r²SCAN+rVV10 gives amorphous La62Si23Hf9Al6 oxide (remark: a learned potential made the glass; this method failed its lab check; its conductivities tend to be low) a kAF (T = 600 K) of 0.754 W m-1 K-1.

r²SCAN with HSE06's shift gives amorphous 41.8In2O3·34SnO2·24.1SiO2 (remark: a learned potential made the glass) a n at 633 nm of 1.997.